Formula, Symmetry, Method, Bulk modulus B [GPa]
tetragonal Er2CuAl intermetallic, "P4/mmm, No. 123", r²SCAN+rVV10, 76